Computed values

With HSE, we obtain for TmSCl (Pmmn, no. 59) (remark: 4f levels left out) a computed bandgap energy of 3.90 eV.
With r2SCAN+rVV10, we obtain for La₃ZnN (Pnma, no. 62) a reflectivity (450 nm) of 52 %, a reflectivity (550 nm) of 57 %, a reflectivity (633 nm) of 56 % and a reflectivity (650 nm) of 56 %.
Calculations on Tl₃Y₃NpSe₈ (R3̄m, no. 166) with r2SCAN+rVV10 yield a shortest Np–Se bond length of 2.84 Å, a shortest Y–Se bond length of 2.86 Å and a shortest Tl–Se bond length of 3.29 Å.
With r²SCAN, we obtain for CaHfNi₁₀ (Pmmm, no. 47) a net spin magnetisation including spin-orbit coupling of 3.97 μB per formula unit.
Calculations on LaSc₂Pd₄Al (R3̄m, no. 166) with r²SCAN yield an interband ε2 at 0.5 eV of 73, an interband ε2 at 0.75 eV of 61, an interband ε2 at 1 eV of 54, an interband ε2 at 1.25 eV of 37, an interband ε2 at 1.5 eV of 25 and an interband ε2 at 2 eV of 9.3.
With r²SCAN, we obtain for InIr₂O₆ (P2₁/m, no. 11) a net magnetization of 0.00 μB/atom.
With r²SCAN, we obtain for Na2SnGeO4 (Pmn21) a hole effective mass along [100] of 0.41 m0, a b-axis hole effective mass of 1.7 m0 and a m*h,∥c of 36 m0.
With r²SCAN, we obtain for MgZr4Ru5 (P4/mmm) a bulk modulus B of 172 GPa.
Calculations on Zr₁₀Zn₃Bi₃ (P6̄2m, no. 189) with r²SCAN yield a ħω_p (intraband, unscreened) of 2.14 eV, a minimum unscreened ħω_p over polarizations of 1.45 eV, a lowest bulk plasmon energy of 16.37 eV, an opaque-surface solar absorptance α_sol of 47 %, a visible transmittance T_vis at a film thickness of 10 nm of 25 % and a width of the hyperbolic region of 0.00 eV.
Calculations on Rb₄Np₃PuO₁₂ (Fmmm, no. 69) with r2SCAN shifted to the HSE06 gap yield a refractive index in the long-wavelength limit of 2.20, an electronic part of the relative permittivity (εel) of 4.82, a n at 589 nm of 2.41, an optical birefringence (λ → ∞) of 0.072, a refractive-index anisotropy at 589 nm of 0.232 and a direct absorption onset at α = 1 μm⁻¹ of 2.36 eV.
With r²SCAN, we obtain for Sr2Rh4AuSb3 (P-4m2) a Bader volume averaged over Sr sites of 18.4 Å3, a Bader volume averaged over Rh sites of 21.6 Å3, a Bader volume averaged over Au sites of 22.6 Å3 and a Bader volume averaged over Sb sites of 23.6 Å3.
With r2SCAN+U, we obtain for Ba₄Fe₂WMoO₁₂ (C2, no. 5) a mean local plus induced spin moment per Fe atom of 4 μ_B.